First-principles data

Within LDA, ordered Nb₂W₀.₅Mo₂.₅ (space group P4/mmm) (remark: doubtful: it includes the strain energy of another functional's geometry) is found to have an E_form of -0.10 eV atom⁻¹.
Within LDA, the (11-20) surface of PbSnTe2 (space group R-3m) (4.5 Å film) is found to have a VBM depth below vacuum of 4.87 eV.
Within AM05, Hf substituting for Ti in TiTaCr4 (space group F-43m) (1 in 4) (remark: doubtful: it includes the strain energy of another functional's geometry) is found to have a ΔE_sub of 0.13 eV.
Within LDA, a 2D form of Bi2Te3-type indium sesquitelluride (thickness 1 layer) is found to have a N(E) within ~0.2 eV of E_F of 0.488 states/eV per atom.
The (100) facet of Cu₅Pt₄ (space group I4/mmm) (slab thickness = 7.9 Å) was studied in MEAM (force field), where its specific surface energy equals 1.74 J/m^2.
A (10-10)-oriented film of Ga₂VZr₆ (~13 Å thick, indexed on the ordered crystal's axes, outermost Ga replaced by In) was studied in HISS, where its N(E) within ~0.2 eV of E_F equals 0.726 states/eV per atom.
The (110) facet of Ag₂GeTe₃ (space group Cmc2₁) (slab thickness = 6.6 Å) was studied in PBEsol, where its VBM depth below vacuum equals 5.10 eV.
Within PBEsol, the point defect In_Al in Al₁₂Re (space group Im-3) (with 2.08% indium) is found to have a N(E) within ~0.4 eV of E_F of 0.270 states/eV per atom.
Within PBEsol+DMFT, V₇ZrC₄S₄ (space group Cmc2₁) (dopants far apart) is found to have a largest long-lived d-shell local moment in the paramagnetic state of 0.276 Bohr magnetons and a maximum instantaneous local moment of a d shell of 1.819 Bohr magnetons.
Within HISS, the (010) facet of Pd₅Pt₂Fe₂ (space group C2/m) (slab thickness = 3.8 Å) (remark: doubtful: the cells may be in different spin or electronic states, so their differences needn't come from the stated change) is found to have a WF of 4.75 eV.
Within r²SCAN+rVV10, the point defect Si_Al (site 8 of 15) in Al₁₃Co₄ (space group Pnnm) (substitution level 1/78) is found to have a ΔE_sub of 0.54 eV.
Within r2SCAN, Pb2SeO4F2 (space group C2/c) is found to have a calculated max. energy gap near E_F of 3.716 eV and a calculated energy of the lowest unoccupied state relative to the highest occupied state of 3.716 eV.